1. HfNi3 (R-3m): r2SCAN permittivity at 633 nm (ε1) 10, permittivity at 633 nm (ε2) 34
2. LaPtSnSi (P21/m): r2SCAN permittivity at 633 nm (ε1) 4.7, permittivity at 633 nm (ε2) 17
3. CaRh2GeSi (P4/nmm): r2SCAN permittivity at 633 nm (ε1) -8.9, permittivity at 633 nm (ε2) 12
4. CaAuGaAl (Cmc21): r2SCAN permittivity at 633 nm (ε1) -1.4, permittivity at 633 nm (ε2) 24
5. Ru5GaGe4 (P4/mmm): r2SCAN permittivity at 633 nm (ε1) 5.9, permittivity at 633 nm (ε2) 14
6. V2MnCo9 (P4/mmm): r2SCAN permittivity at 633 nm (ε1) -2.8, permittivity at 633 nm (ε2) 31
7. Sr2PtCuN (P4/mmm): r2SCAN permittivity at 633 nm (ε1) 12, permittivity at 633 nm (ε2) 11
8. In2Sn (R-3m): r2SCAN permittivity at 633 nm (ε1) -40, permittivity at 633 nm (ε2) 29
9. SbAs (R-3m): r²SCAN+rVV10 permittivity at 633 nm (ε1) 5.1, permittivity at 633 nm (ε2) 34
10. RhCu3Ga3 (P63/m): r2SCAN permittivity at 633 nm (ε1) -2.9, permittivity at 633 nm (ε2) 16
11. Ti3NbC2As2 (P3m1): r2SCAN permittivity at 633 nm (ε1) 3.4, permittivity at 633 nm (ε2) 18
12. W3Mo (Immm): r2SCAN permittivity at 633 nm (ε1) 5.9, permittivity at 633 nm (ε2) 27